Simulation summary

## KPS₃ in R3c, no. 161
r2SCAN+rVV10 results
ρ: 1.99 g/cm^3
energy above the convex hull of competing phases: 85 meV atom⁻¹
cohesive energy per atom: 3.45 eV atom⁻¹